{"formula": "uncharged aqueous species [Pt(NO3)2(H2O)2]", "case": "square planar, singlet, ligand bound by 2 O; ligand, in any protonation state: nitrate", "xc": "B3LYP-D4/C-PCM with no outer waters", "Pt-O(ligand) coordination bond length [Å]": 2.029, "Pt–O(water) bond distance [Å]": 2.044}